| Compound | Symmetry | Method | Remark | Formation energy [eV/atom] | lab value |
|---|---|---|---|---|---|
| SnIn2Se4 | I-4m2 | PET-MAD-S 1.6 (machine-learned potential) | - | -0.50 | - |
| PbSnSSe | Pmm2 | PBEsol | - | -0.48 | - |
| calcite-type indium borate | R3̄c, No. 167 | MACE-MPA-0 (machine-learned potential) | - | -2.21 | - |
| HfNb₅N₆ | R32, No. 155 | PET-MAD-S 1.6 (machine-learned potential) | - | -1.45 | - |
| Co₃ZnCr₂O₈ | C2, No. 5 | PBE+U | - | -1.61 | - |
| Tm2Ru3Fe12Co2 | R-3m | PBE | - | 0.04 | - |
| ScGe₂BiO₆ | Amm2, No. 38 | LAK | doubtful: it includes the strain energy of another functional's geometry | -1.65 | - |
| Fe₇Ru | Im3̄m, No. 229 | SevenNet-l3i5 (machine-learned potential) | - | 0.04 | - |
| GaAlNP | P3m1, No. 156 | LDA | - | -0.60 | - |
| α-magnesium bismuthide | P3̄m1, No. 164 | PBEsol | - | -0.24 | formation enthalpy -36.5 kcal/mol |
| TiHf₂NbS₈ | Cmm2, No. 35 | LDA | doubtful: it includes the strain energy of another functional's geometry | -1.37 | - |
| CuCo₇ | P4/mmm, No. 123 | LDA | doubtful: it includes the strain energy of another functional's geometry | 0.08 | - |
| Pb₃Se₂Te | P6̄m2, No. 187 | PBEsol | - | -0.35 | - |
| WMo₃S₈ | Pmm2, No. 25 | PET-OMat-S+D3(BJ) (machine-learned potential) | - | -1.00 | - |
| Sc₂Pt₈GaSb | R3m, No. 160 | PBE | doubtful: it includes the strain energy of another functional's geometry | -0.57 | - |
| Rb₅Cl₄I | P4/mmm, No. 123 | LDA | doubtful: it includes the strain energy of another functional's geometry | -1.90 | - |